When the aqueous C3H5N2⁺ ion (singlet, protonated at ring N ×2; ligand, in any protonation state: imidazole) is calculated with B3LYP-D4/C-PCM with 12 explicit outer waters, the mean number of H-bonds donated by the solute to the outer waters is 2 and the mean number of H-bonds accepted by the solute from the outer waters is 0.0.
When the aqueous equilibrium C6H10NO6⁺ ⇌ C6H9NO6 + H⁺ (ligand, in any protonation state: nitrilotriacetate) is calculated with ωB97M-V/SMD//B3LYP-D4 with 12 explicit outer waters (remark: the method's mean absolute error on like measurements is 1.1 log units; a structure keeps a stray imaginary mode), the ionisation constant pKa at 25 °C is 1.4 and the ΔrG° at 25 °C is 7.8 kJ mol⁻¹.
We ran LAK on r2SCAN geometries on an O atom (bonded to 1 In and 3 Zn; 2.67 Å from the defect) at an O vacancy holding one H (charge +1; as H on metal; the missing O was bonded to 2 In and 2 Zn; nearest metals Zn at 1.8 Å, Zn at 2.3 Å, In at 2.5 Å, In at 2.6 Å and Zn at 2.8 Å) in a-In-Zn-O (cation ratio In:Zn = 1:3) (remark: such values missed their lab check; a learned potential made the glass; the sign means little, as η is near 1) and found that its ¹⁷O quadrupole coupling constant (C_Q) is -2.04 MHz.
We ran DFT-r2SCAN on an O atom (neighbours Ga at 1.86 Å (which has 4 O), Zn at 1.91 Å (4 O), Zn at 1.97 Å (4 O); 2.43 Å from the defect) at interstitial H (charge 0; as H on metal; nearest metals Zn at 1.8 Å, Zn at 2.7 Å, Ga at 3.0 Å, Ga at 3.3 Å and Ga at 3.3 Å) in InGaZnO4 with an amorphous structure (remark: a learned potential made the glass; this form is never the stable one in HSE06) and found that its Fermi contact coupling A_iso of ¹⁷O is -53.9 MHz, its ¹⁷O hyperfine principal value (smallest in magnitude) is -34.9 MHz, its ¹⁷O hyperfine coupling Ayy (intermediate-magnitude principal value) is -35.5 MHz and its principal value of A(¹⁷O) with the largest magnitude is -91.3 MHz.
When the reaction C5H13O2Si* + H* → C3H8 + C2H6O2Si* at a full inhibitor layer of trimethoxy(propyl)silane (bound by Si(nPr)(OMe)3 + H* → SiC5H13O2* + CH4O; 2.8 per nm²) on a-SiO2 slab with 4.1 surface OH per nm² (A = 1.45 nm² per cell) is calculated with HSE06-D3(BJ)//r2SCAN+rVV10 (remark: r2SCAN+rVV10 missed its lab check on layers' densities and losses; a higher saddle may lie on the way; one patch of a glass that a learned potential made; the slab has a lower form), the Ea is 2.67 eV.
We ran r2SCAN with HSE06 band edges on substitutional Nb on the Hf site in monoclinic hafnia in P2_1/c, #14 (μi = μi(pure element) for every species) (remark: not checked against measurements) and found that its E_form (EF at midgap) is 2.46 eV and its favored charge state for the Fermi level at the gap center is 1 e.
We ran PBEsol + Boltzmann transport with a constant mean free path on Hf5NiSn3 in P6_3/mcm, #193 (r2SCAN-relaxed structure) (remark: not checked against measurements) and found that its Δρ⊥/ρ0 (orbital, averaged over three axes, Bλ = 100 T·nm) is 4.8 %, its Δρ⊥/ρ0 (orbital, averaged over three axes, Bλ = 1000 T·nm) is 100 %, its longitudinal orbital magnetoresistance Δρ/ρ at Bℓ = 100 T nm, averaged over three axes is 2.9 % and its longitudinal orbital magnetoresistance Δρ/ρ at Bℓ = 1000 T nm, averaged over three axes is 41 %.
When a free-standing (001) film of 3 cation layers cut from β (C2/m) Ga2O3 (indexed on a 12.2 × 3.0 × 5.8 Å cell, bare) is calculated with LDA on r2SCAN+rVV10 geometries (remark: not checked against measurements; it may have no barrier to the lower form; only metastable), the surface energy σ (mean of both faces) is 1.77 J/m2, the energy relative to the bulk β (C2/m) phase is 686.1 meV per cation and the absolute difference in E_vac between the top and bottom surfaces is 0.10 eV.
We ran r2SCAN-D4//ωB97X-D3(BJ) on gaseous Nb(NtBu)Br (name: bromo(tert-butylimido)niobium) (remark: the singlet is spin-contaminated, so the true gap is probably about twice this) and found that its ΔE(triplet → singlet) excluding zero-point energy is 0.23 eV.
We ran PBE0-D3(BJ) on the gas-phase reaction ZnH(NEtMe) → ZnH(NHMe) + C2H4 and found that its magnitude of the imaginary vibrational frequency at the first-order saddle point is 1048 cm⁻¹, its interatomic distance between carbon and hydrogen in the transition state, for the bond that breaks is 1.702 angstrom, its interatomic distance between nitrogen and carbon in the transition state, for the bond that breaks is 1.551 angstrom and its transition-state N-H bond length (bond being formed) is 1.150 angstrom.
When a shorted capacitor of tetragonal (P4mm) BaTiO3 (001) between TiN(001) electrodes (16 cation planes thick, ending in TiO2 below and BaO above, rock-salt TiN strained to fit the film, abrupt single-domain model, at the bottom electrode) is calculated with spin-polarized r2SCAN+rVV10 on geometries relaxed without spin (remark: the same calculation in r2SCAN+rVV10 missed its lab check; the electrode is strained by up to 6.1%; carriers spilled into the film in r2SCAN+rVV10, so barriers and fields reflect a pinned band edge, not the interface; rough, as the potential in the film isn't linear; includes any change in the interface's bonding), the ferroelectric modulation of the electron barrier height (polarisation away from minus towards the electrode) is 0.05 eV.
When the reaction OH* + BuSH → SBu* + H2O (BuSH = butanethiol) on β-Si3N4(0001) surface terminated with 6.0 OH nm⁻² and 6.0 NH nm⁻² (in-plane cell area 1.50 nm², pressure of the gas 10 Pa) is calculated with transition-state theory on HSE06-D3(BJ)//r2SCAN+rVV10 (remark: r2SCAN+rVV10 missed its lab check on sticking probabilities; the slab has a lower form), the common logarithm of the net per-site reaction rate in s⁻¹ at 150 °C, competition from other reactions ignored is -23.4, the common logarithm of the net per-site reaction rate in s⁻¹ at 250 °C, competition from other reactions ignored is -19.3, the common logarithm of the net per-site reaction rate in s⁻¹ at 350 °C, competition from other reactions ignored is -16.4 and the common logarithm of the net per-site reaction rate in s⁻¹ at 450 °C, competition from other reactions ignored is -14.4.